Crystal  Symmetry  Theory  net spin moment [μB per atom]
monoclinic GaBa2O2N  C2/c  r2SCAN  0.00
cubic Al4Ac3LaO12  Im-3m  HSE06  0.00